Simulation summary

With r2SCAN+rVV10, we obtain for Y8GeP3Te4 [No. 166] a real part ε1 of the complex permittivity for 633 nm light of 6.0 and an ε2 at 633 nm of 7.3. With r2SCAN+rVV10, we obtain for BiGeTe3 [C2/m] a real part ε1 of the complex permittivity for 633 nm light of 9.0 and an ε2 at 633 nm of 49. With r²SCAN, we obtain for Pt5Cu6Zn [Immm] a real part ε1 of the complex permittivity for 633 nm light of -7.3 and an ε2 at 633 nm of 22. With r²SCAN, we obtain for Cu4Yb2As3 [No. 189] a real part ε1 of the complex permittivity for 633 nm light of 12 and an ε2 at 633 nm of 9.3.